DFT results

When SrCaSn (space group Pnma) is calculated with r²SCAN+rVV10, the elastic shear modulus is 22 GPa and the elastic modulus is 54 GPa. When NaBaB$_5$O$_9$ (space group P2$_1$/c, no. 14) is calculated with DFT-r2SCAN, the calculated bandgap is 5.60 eV. We ran DFT-PBEsol on Zr$_{36}$SiO$_{36}$ (space group Cm, no. 8) and found that its elastic shear modulus is 112 GPa and its elastic modulus is 284 GPa. We ran DFT-r2SCAN on CdInAlSnN$_4$ (space group I$\bar{4}$, no. 82) and found that its density is 6.33 g/cc, its E$_{hull}$ (compound itself excluded from the hull) is 95 meV per atom and its cohesive energy is 4.03 eV/atom. We ran DFT-PBEsol on LaNi4Si (space group Cmmm) and found that its net magnetization is 0.00 μB per atom. When Ac$_2$Si$_2$S$_7$ (space group P$\bar{1}$, no. 2) is calculated with DFT-r2SCAN, the elastic shear modulus is 21 GPa and the elastic modulus is 55 GPa. When a (311)-oriented surface of AsTe (space group Fm$\bar{3}$m, no. 225) is calculated with r²SCAN+rVV10, the γ$_{surf}$ is 0.46 J m⁻². When Rb$_8$K$_6$Si$_4$Te$_3$F$_{24}$ (space group R$\bar{3}$m, no. 166) is calculated with DFT-r2SCAN, the net magnetization is 0.00 μB per atom.